Hg2P3Cl in C2/c, +1.6% [100] uniaxial strain; PET-OMAD-S (machine-learned potential); elastic strain energy 0.767 meV atom⁻¹; σ_uniaxial (tensile > 0) 0.722 GPa
ordered Ge0.5Si2.5N4 in Pm, +1.2% [001] uniaxial strain; GFN1-xTB (tight binding); elastic strain energy 1.150 meV atom⁻¹; σ_uniaxial (tensile > 0) 2.665 GPa
Pb2TiSnO6 in Pmm2, +2% biaxial strain parallel to (100), zero out-of-plane strain; MACE-MPA-0 (machine-learned potential); elastic strain energy 7.284 meV atom⁻¹; average in-plane normal stress (+ tensile, − compressive) 3.944 GPa
Cd4SbB3O10 in Cm, (010) biaxial strain, ε = -1%; MACE-MPA-0 (machine-learned potential); elastic strain energy 1.285 meV atom⁻¹; average in-plane normal stress (+ tensile, − compressive) -1.641 GPa
ordered In0.75Al0.25Sb in Pmm2, +1.5% biaxial strain parallel to (100), zero out-of-plane strain; SevenNet-0 (machine-learned potential); elastic strain energy 4.143 meV atom⁻¹; average in-plane normal stress (+ tensile, − compressive) 1.223 GPa
pre-perovskite lead titanate in I4/m, (110) biaxial strain, ε = -0.75%; MACE-MPA-0 (machine-learned potential); elastic strain energy 0.778 meV atom⁻¹; average in-plane normal stress (+ tensile, − compressive) -1.081 GPa
Co3InSnS2 in R-3m, +1.5% shear strain between [11-20] and [0001]; PET-OMat-S (machine-learned potential); elastic strain energy 0.650 meV atom⁻¹; stress in shear 0.878 GPa
ordered Zn0.5Hg0.5S in P-4m2, -0.75% [100] uniaxial strain; PBEsol; elastic strain energy 0.290 meV atom⁻¹; σ_uniaxial (tensile > 0) -0.466 GPa
Cs2Ge2Br3I3 in Cm, -3.6% biaxial strain parallel to (001), zero out-of-plane strain; PET-OMat-S (machine-learned potential); elastic strain energy 9.362 meV atom⁻¹; average in-plane normal stress (+ tensile, − compressive) -1.078 GPa
Fe2RuPd2Ni3 in Pmm2, (010) biaxial strain, ε = +1.5%; PET-OMat-S (machine-learned potential); elastic strain energy 4.370 meV atom⁻¹; average in-plane normal stress (+ tensile, − compressive) 3.593 GPa
TaSnSe4, nanosheet, ε_biax = +4.8% in plane; PET-OMat-S (machine-learned potential); elastic strain energy 28.90 meV atom⁻¹; mean in-plane 2D stress (positive = tensile) 1.937 N/m
1T-hafnium diselenide in P-3m1, (0001) biaxial strain, ε = +3%; PBE+D3(BJ); elastic strain energy 16.72 meV atom⁻¹; average in-plane normal stress (+ tensile, − compressive) 3.773 GPa
bcc iron in Im-3m, +2.25% [110] uniaxial strain; PET-OMat-S (machine-learned potential); elastic strain energy 3.742 meV atom⁻¹; σ_uniaxial (tensile > 0) 4.648 GPa
ordered MgSe0.25Te0.75 in P3m1, (0001) biaxial strain, ε = -0.5%; PW91; elastic strain energy 0.366 meV atom⁻¹; average in-plane normal stress (+ tensile, − compressive) -0.348 GPa
graphite (carbon) in P63/mmc, +1% biaxial strain parallel to (0001), zero out-of-plane strain; GFN1-xTB (tight binding); elastic strain energy 7.784 meV atom⁻¹; average in-plane normal stress (+ tensile, − compressive) 14.22 GPa
Cs2LiAsI6 in P4/mmm, (001) biaxial strain, ε = +3%; PET-MAD-S 1.6 (machine-learned potential); elastic strain energy 7.558 meV atom⁻¹; average in-plane normal stress (+ tensile, − compressive) 0.981 GPa